DFT-HSE06 predicts that Fe on Hf's site in HfSiO4 (I41/amd) (charge 0, spin 3, about C1 symmetry, nucleus: Fe with 6 O at 1.99 to 2.14 Å, part of the defect and with the most spin) (remark: transition-metal guests' couplings missed their lab check; the ground state is unsure; the orbital term is left out, and may be large) has a principal ⁵⁷Fe hyperfine value (smallest in size) of -18.2 MHz, a principal ⁵⁷Fe hyperfine value (middle in size) of -18.7 MHz, a principal ⁵⁷Fe hyperfine value (largest in size) of -18.8 MHz and a core-polarization part of the isotropic ⁵⁷Fe hyperfine coupling of -25.6 MHz.
DFT-HSE06 gives an iron-on-zirconium substitution in monoclinic ZrO$_2$ (#14) (charge -2, spin 2, about C1 symmetry, nucleus: Fe with 6 O at 2.09 to 2.34 Å, part of the defect and with the most spin) (remark: transition-metal guests' couplings missed their lab check; the orbital term is left out, and may be large) a principal ⁵⁷Fe hyperfine value (smallest in size) of -10.6 MHz, a principal ⁵⁷Fe hyperfine value (middle in size) of -27.3 MHz, a principal ⁵⁷Fe hyperfine value (largest in size) of -28.8 MHz and a core-polarization part of the isotropic ⁵⁷Fe hyperfine coupling of -31.7 MHz.
DFT-HSE06 gives an iron-on-magnesium substitution in periclase (MgO) (charge 0, spin 2, about C2h symmetry, nucleus: Fe with 6 O at 2.12 to 2.15 Å, part of the defect and with the most spin) (remark: transition-metal guests' couplings missed their lab check; the orbital term is left out, and may be large) a principal ⁵⁷Fe hyperfine value (smallest in size) of -9.49 MHz, a principal ⁵⁷Fe hyperfine value (middle in size) of -26.8 MHz, a principal ⁵⁷Fe hyperfine value (largest in size) of -26.8 MHz and a core-polarization part of the isotropic ⁵⁷Fe hyperfine coupling of -31.0 MHz.